Simulation summary

* In4Cu [P4/nbm, No. 125], (001)-oriented surface, film 11.5 angstroms in thickness: HSE06 work function φ 3.8 eV
* Zn2Ag2CaBa [P-3m1, No. 164], (11-20)-oriented surface, film 7.0 angstroms in thickness: PBEsol work function φ 3.2 eV
* Ca2YGa6 [P6/mmm], (10-10) surface, 6.3 Å film: LDA work function φ 4.1 eV
* Bi2In6Ni [P-62m, No. 189], (10-10)-oriented surface, film 6.9 angstroms in thickness: r²SCAN+rVV10 work function φ 4.3 eV
* WV, (100) film, film thickness ~8 Å: r2SCAN (remark: doubtful) work function φ 3.6 eV
* MoTa7, (100) film, approx. thickness: 9 Å, orientation: {110} (parent cubic basis), substitution: W for outermost Mo: PBEsol work function φ 4.8 eV
* CuY2Ca [P4/mmm, No. 123], (110)-oriented surface, film 12.4 angstroms in thickness: LDA work function φ 3.1 eV
* ScPd2Sn, (10-10) film, about 12 Å thick (on the ordered crystal's own axes), with Pt for the outermost Pd: PBEsol work function φ 4.1 eV
* VW5Mo6 [Immm], (001) surface, 6.6 Å film: HISS work function φ 4.9 eV
* Cu3Ag2Pt [Pmmm, No. 47], (110)-oriented surface, film 6.6 angstroms in thickness: r2SCAN work function φ 4.8 eV
* Sn2In2AuSb [R-3m, No. 166], (11-20)-oriented surface, film 10.7 angstroms in thickness: PBEsol work function φ 4.2 eV
* Cu4Pt5 [I4/mmm, No. 139], (100)-oriented surface, film 8.1 angstroms in thickness: PBEsol work function φ 5.0 eV
* SrKSb [P63/mmc, No. 194], (10-10)-oriented surface, film 10.0 angstroms in thickness: PBEsol work function φ 3.5 eV
* WTaS3Te [Cm, No. 8], sheet, thickness of 2 layers: LDA (remark: doubtful) work function φ 5.9 eV
* BaGa5, (10-10) film, about 8 Å thick, with Au for the outermost Ga: rMS-RPBEl work function φ 3.7 eV
* Zr4HfC4N [I4/mmm, No. 139], (110)-oriented surface, film 4.6 angstroms in thickness: HSE06 work function φ 2.6 eV
* GeTiTe3, iodine incorporated on the tellurium sublattice in a sheet, 1 out of 24: LDA (remark: doubtful) work function φ 4.7 eV
* Au2InSb [Pmmn, No. 59], (100)-oriented surface, film 4.3 angstroms in thickness: LDA work function φ 4.5 eV
* In5Ag, (010) film, about 13 Å thick, with cadmium in place of the outermost indium: r2SCAN work function φ 4.1 eV
* RhPdZnGa, (110) film, about 8 Å thick, with Cd for the outermost Ga: rev-vdW-DF2 (remark: doubtful) work function φ 4.8 eV
* VB3 [C2/m, No. 12], (001)-oriented surface, film 11.0 angstroms in thickness: r²SCAN+rVV10 work function φ 4.5 eV
* Al3Ga2IrSc3, (10-10) film, thickness: approx. 12 Å, indexing: ordered cell, substitution: Si for outermost Ga: LDA work function φ 3.5 eV
* MnAg3S4 [I-42m], (100) surface, 5.6 Å film: PBEsol work function φ 5.1 eV
* CuNiV2 [P4/mmm, No. 123], (110)-oriented surface, film 3.5 angstroms in thickness: r2SCAN work function φ 4.2 eV